DFT results

At the r²SCAN level, Pr₃Si₂O₇Cl₃ (P2₁, No. 4) shows a distance to the next valence band of 0.00 eV.

At the r²SCAN level, In₃O₃(PO₄) (R3m, No. 160) shows a distance to the next valence band of 0.03 eV.

According to r²SCAN+rVV10, tetragonal CsAuCl₃ perovskite (I4/mmm, No. 139) has a distance to the next valence band of 0.98 eV.

According to r²SCAN+rVV10, BaZrSe3 (Pnma) has a distance to the next valence band of 0.02 eV.

At the r²SCAN level, Ba₂AlNbO₆ (R-3m, No. 166) shows a distance to the next valence band of 0.15 eV.

At the r²SCAN level, CsPaGeO₅ (C2/c, No. 15) shows a distance to the next valence band of 0.17 eV.

According to r²SCAN+rVV10, YZnInTe₃ (P2₁/m, No. 11) has a distance to the next valence band of 0.18 eV.

At the r²SCAN+rVV10 level, SbNS2F6 (C2/m) shows a distance to the next valence band of 0.04 eV.

At the r²SCAN level, RuSe₂ (Pnnm, No. 58) shows a distance to the next valence band of 0.12 eV.

At the r²SCAN level, KLi₃GeO₄ (P-1, No. 2) shows a distance to the next valence band of 0.01 eV.

According to r²SCAN, Ca2MgWO6 (C2/m) has a distance to the next valence band of 0.09 eV.

At the r²SCAN+rVV10 level, Sr₃SbP (P2₁/c, No. 14) shows a distance to the next valence band of 0.07 eV.

According to r²SCAN+rVV10, C4H4N6 (Fdd2) has a distance to the next valence band of 0.00 eV.

According to r²SCAN+rVV10, Sr₂ZnAsP (Cmc2₁, No. 36) has a distance to the next valence band of 0.18 eV.

According to r²SCAN+rVV10, ordered Rb₀.₅K₁.₅S (P-4m2, No. 115) has a distance to the next valence band of 0.00 eV.

According to r²SCAN+rVV10, Rb5CuAs2 (P63/mmc) has a distance to the next valence band of 0.00 eV.